Simulation summary

the reaction Ru(dmpd)2* + O* → Ru(CH3C(CH)CHC(CH2)CH3)(dmpd)* + OH* on Ru(0001) (dmpd: 2,4-dimethylpentadienyl) was studied in harmonic transition-state theory on RPBE//rev-vdW-DF2 (remark: a lower path, on which other bonds change too, may exist), where its log10 of the forward rate constant in s⁻¹ at 200 °C, per site at unit coverages equals -2.3, its log10 of the forward rate constant in s⁻¹ at 300 °C, per site at unit coverages equals 0.5, its log10 of the forward rate constant in s⁻¹ at 400 °C, per site at unit coverages equals 2.4 and its log10 of the reverse rate constant in s⁻¹ at 300 °C, per site at unit coverages equals -10.2. CH₃CHO* dissociation to CH₂CHO* + H* at the (110) surface of molybdenum was studied in harmonic transition-state theory on RPBE//rev-vdW-DF2, where its log10 of the forward rate coefficient in s⁻¹ at 200 °C equals 9.0, its log10 of the forward rate coefficient in s⁻¹ at 300 °C equals 9.6, its log10 of the forward rate coefficient in s⁻¹ at 400 °C equals 10.0, its log10 of the reverse rate constant in s⁻¹ at 300 °C, per site at unit coverages equals 6.1 and its log₁₀ of the surface reaction probability per collision from the gas phase at 300 °C equals 0.0.